Calculated properties

formula & symmetry & theory & remark & result & expt. \\
\hline
wurtzite gallium nitride & - & PBEsol, harmonic, on the crystal relaxed again in that & - & top Γ-point phonon frequency ν_max with the long-range dipole-dipole (LO-TO) correction 717 1/cm & zone-centre LO phonon 744 cm⁻¹ (wurtzite, single crystal, A1) \\
pyrochlore neodymium zirconate & - & BLYP & - & top Γ-point phonon frequency ν_max with the long-range dipole-dipole (LO-TO) correction 713 1/cm & - \\
vanadium aluminum carbide MAX phase & - & MS2 & the same as without the splitting, since it is a metal in MS2 & top Γ-point phonon frequency ν_max with the long-range dipole-dipole (LO-TO) correction 711 1/cm & - \\
B1 rubidium fluoride & - & r2SCAN meta-GGA & - & top Γ-point phonon frequency ν_max with the long-range dipole-dipole (LO-TO) correction 271 1/cm; LO(Γ) frequency 271 1/cm & zone-centre LO phonon 286 cm⁻¹ (infrared reflectivity oscillator fit) \\
holmium phosphate & I41/amd, #141 & HSE06+D3 & - & top Γ-point phonon frequency ν_max with the long-range dipole-dipole (LO-TO) correction 1223 1/cm & - \\
CdCl2 & R-3m & DFT (PBE) & - & top Γ-point phonon frequency ν_max with the long-range dipole-dipole (LO-TO) correction 221 1/cm & - \\
tetragonal erbium phosphate & - & r2SCAN meta-GGA & - & top Γ-point phonon frequency ν_max with the long-range dipole-dipole (LO-TO) correction 1191 1/cm & - \\
chalcopyrite AgGaS2 & I-42d & r2SCAN0 & - & top Γ-point phonon frequency ν_max with the long-range dipole-dipole (LO-TO) correction 408 1/cm & - \\